First-principles data

Formula & Space group & Case & Method & Remark & Electron affinity (EA) [eV] \\
\hline
NaBiS$_2$ & - & (11$\bar{2}$0)-cut slab, slab thickness ca. 8 Å, Miller indices {110} referred to the underlying cubic lattice & HSE06 & - & 2.73 \\
rhombohedral MgBi$_2$TiO$_6$ (11$\bar{2}$0) & R$\bar{3}$, No. 148 & 8.5 Å thick layer & PBEsol & - & 3.94 \\
trigonal InGaAlSb$_3$ (11$\bar{2}$0) & P3m1, No. 156 & 6.7 Å thick layer & HSE06 & - & 4.54 \\
tetragonal Si$_3$GeSn$_2$ (1 0 0) & I$\bar{4}$m2, No. 119 & 4.1-Å-thick slab passivated with hydrogen & PBEsol & - & 3.49 \\
monoclinic InGa$_4$P$_5$ (0 1 0) & Cm, No. 8 & 7.8 Å thick layer & HSE06@PBE & - & 3.81 \\
rhombohedral LiAgReI$_6$ & R3, No. 146 & ultrathin sheet, 1 layer thick & optB88-vdW & - & 5.39 \\
In3Al2P5 & R3m & (11-20) surface, 4.1 Å film & PBEsol & - & 3.73 \\
monoclinic Hf$_2$Sn$_2$Se$_3$S$_5$ & Cm, No. 8 & ultrathin sheet, 1 layer thick & PBE & doubtful & 6.28 \\